DFT results

With r2SCAN+rVV10, we obtain for HfO2 in space group Pca2₁ (No. 29) ((111) orientation, -2% biaxial strain, uniform P reversal, +P → tetragonal → -P) a mean travel of the anions relative to the cations of 0.597 Å and an effective charge of an anion over its travel of -1.96 e.